* F<sub>2</sub>GeO (space group Pnna), conduction electrons: HSE06 with spin–orbit coupling Seebeck coefficient at 900 K (doping 1e+18 per cm³) -574 μV/K, Seebeck coefficient at 900 K (doping 1e+19 per cm³) -377 μV/K, Seebeck coefficient at 900 K (doping 1e+20 per cm³) -189 μV/K
* Ag2BeSnSe4 (space group I-4), holes: r2SCAN with spin–orbit coupling (remark: The undoped crystal's own electrons and holes change the coefficient by 10 μV/K or more up to 10¹⁸ per cm³ at 900 K, and the second set's often at heavier doping and lower temperature too. Those values hang on the gap, and on giving electrons and holes the same relaxation time. r2SCAN usually makes a gap too narrow. HSE06 gives these bands a gap of 1.39 eV) Seebeck coefficient at 900 K (doping 1e+18 per cm³) 384 μV/K, Seebeck coefficient at 900 K (doping 1e+19 per cm³) 546 μV/K, Seebeck coefficient at 900 K (doping 1e+20 per cm³) 356 μV/K, Seebeck coefficient at 900 K (doping 1e+21 per cm³) 176 μV/K
* podlesnoite (BaC<sub>2</sub>Ca<sub>2</sub>F<sub>2</sub>O<sub>6</sub>), conduction electrons: HSE06 with spin–orbit coupling Seebeck coefficient at 900 K (doping 1e+18 per cm³) -722 μV/K, Seebeck coefficient at 900 K (doping 1e+19 per cm³) -524 μV/K, Seebeck coefficient at 900 K (doping 1e+20 per cm³) -326 μV/K, Seebeck coefficient at 900 K (doping 1e+21 per cm³) -136 μV/K
* PrTeCl (space group P4/nmm), electrons: HSE Seebeck coefficient at 900 K (doping 1e+18 per cm³) -501 μV/K, Seebeck coefficient at 900 K (doping 1e+19 per cm³) -319 μV/K, Seebeck coefficient at 900 K (doping 1e+20 per cm³) -140 μV/K
* YMgTl (space group P-62m), electrons: HSE06 with spin–orbit coupling Seebeck coefficient at 900 K (doping 1e+18 per cm³) -31 μV/K, Seebeck coefficient at 900 K (doping 1e+19 per cm³) -32 μV/K, Seebeck coefficient at 900 K (doping 1e+20 per cm³) -41 μV/K, Seebeck coefficient at 900 K (doping 1e+21 per cm³) -67 μV/K
* AlInSe<sub>4</sub>Zn (space group I-4), conduction electrons: HSE06 with spin–orbit coupling Seebeck coefficient at 900 K (doping 1e+18 per cm³) -435 μV/K, Seebeck coefficient at 900 K (doping 1e+19 per cm³) -244 μV/K, Seebeck coefficient at 900 K (doping 1e+20 per cm³) -104 μV/K
* Sr2Ca(AsO4)2 (space group R-3m), holes: r2SCAN with spin–orbit coupling Seebeck coefficient at 900 K (doping 1e+18 per cm³) 862 μV/K, Seebeck coefficient at 900 K (doping 1e+19 per cm³) 664 μV/K, Seebeck coefficient at 900 K (doping 1e+20 per cm³) 466 μV/K, Seebeck coefficient at 900 K (doping 1e+21 per cm³) 270 μV/K
* Ba<sub>2</sub>F<sub>2</sub>Te (space group I4/mmm), hole carriers: HSE06 with spin–orbit coupling Seebeck coefficient at 900 K (doping 1e+18 per cm³) 737 μV/K, Seebeck coefficient at 900 K (doping 1e+19 per cm³) 539 μV/K, Seebeck coefficient at 900 K (doping 1e+20 per cm³) 345 μV/K, Seebeck coefficient at 900 K (doping 1e+21 per cm³) 175 μV/K
* AuAsO3 (space group C2/m), holes: HSE06 with spin–orbit coupling Seebeck coefficient at 900 K (doping 1e+18 per cm³) -84 μV/K, Seebeck coefficient at 900 K (doping 1e+19 per cm³) 42 μV/K, Seebeck coefficient at 900 K (doping 1e+20 per cm³) 224 μV/K, Seebeck coefficient at 900 K (doping 1e+21 per cm³) 85 μV/K
* Cu<sub>2</sub>HgSSe<sub>3</sub>Sn (space group Cm), hole carriers: r2SCAN with spin–orbit coupling (remark: The undoped crystal's own electrons and holes change the coefficient by 10 μV/K or more up to 10¹⁹ per cm³ at 300 K, up to 10²⁰ at 600 K and up to 10²⁰ at 900 K, and the second set's often at heavier doping and lower temperature too. Those values, of which some even have their sign reversed, hang on the gap, and on giving electrons and holes the same relaxation time. r2SCAN can close a real gap. HSE06 gives these bands a gap of 0.40 eV) Seebeck coefficient at 900 K (doping 1e+18 per cm³) -62 μV/K, Seebeck coefficient at 900 K (doping 1e+19 per cm³) -42 μV/K, Seebeck coefficient at 900 K (doping 1e+20 per cm³) 135 μV/K, Seebeck coefficient at 900 K (doping 1e+21 per cm³) 151 μV/K
* AgAuS (space group P2<sub>1</sub>/m), conduction electrons: HSE06 with spin–orbit coupling Seebeck coefficient at 900 K (doping 1e+18 per cm³) -401 μV/K, Seebeck coefficient at 900 K (doping 1e+19 per cm³) -256 μV/K, Seebeck coefficient at 900 K (doping 1e+20 per cm³) -100 μV/K
* zavaritskite (bismuth oxyfluoride), conduction electrons: r2SCAN with spin–orbit coupling Seebeck coefficient at 900 K (doping 1e+18 per cm³) -588 μV/K, Seebeck coefficient at 900 K (doping 1e+19 per cm³) -390 μV/K, Seebeck coefficient at 900 K (doping 1e+20 per cm³) -202 μV/K, Seebeck coefficient at 900 K (doping 1e+21 per cm³) -84 μV/K